We ran PBEsol on HSE06 geometries on Ca on the Ga site complexed with Cl on the O site (Ca_Ga–Cl_O) in monoclinic gallium(III) oxide (charge +2, spin 1, on the Ga site with 4 O at a mean 1.84 Å and the O site with 3 Ga at a mean 1.91 Å, about C1 symmetry, nucleus: Ca with 6 O at 2.11 to 2.58 Å and 1 Cl at 2.60 Å, part of the defect, 2.18 Å from the atom with the most spin) and found that its eQV_zz/h for ⁴³Ca is -3.87 MHz and its spin density integrated over the atom's Voronoi cell is 0.014 electrons.
When the reaction Mo((CH3)3CN)2(N(CH3)2)* → Mo((CH3)3CN)(N(CH3)2)* + (CH3)3CN* on Mo/Si-terminated tetragonal MoSi2(110) is calculated with harmonic transition-state theory on r2SCAN+rVV10//rev-vdW-DF2 (remark: the same calculation in rev-vdW-DF2 missed its lab check on barriers; the saddle has no imaginary mode on a rigid slab), the decadic logarithm of the forward rate coefficient in s⁻¹ at 200 °C is 5.8, the decadic logarithm of the forward rate coefficient in s⁻¹ at 300 °C is 7.0, the decadic logarithm of the forward rate coefficient in s⁻¹ at 400 °C is 7.8 and the common logarithm of the rate constant of the back reaction in s⁻¹ per site, at 300 °C and unit coverages is -3.1.
When Ta at the Σ5 (001) twist grain boundary in fcc Ir (substituting for Ir, 2.71 solute atoms per nm²) is calculated with r2SCAN + Landauer transport (remark: this method missed its lab check on pure metals' clean boundaries; may not be converged), the solute-induced increase in specific grain boundary resistance is 0.156 fΩ m², the RA product is 0.760 fΩ m², the mean electron reflectivity is 60.6 % and the ballistic Landauer conductance per unit area is 0.7977 ×10¹⁵ S/m².
When a bilayer of GaSe-type GaInS2 (S-In-Ga-S from the bottom) on SnSe2 in AbC BccB stacking (anion positions in capital letters, lowest plane first, strained to remove the lattice mismatch) is calculated with DFT-LDA (remark: not checked against measurements), the energy relative to AbC AbbA stacking is 5.55 meV per unit cell, the vertical separation between the closest atomic planes of neighboring layers is 2.910 Å, the electrostatic potential difference (vacuum above minus vacuum below) is 306.5 mV, the interlayer C-mode frequency (rigid-layer approximation) is 15.3 cm-1 and the rigid-layer breathing mode frequency is 29.1 cm-1.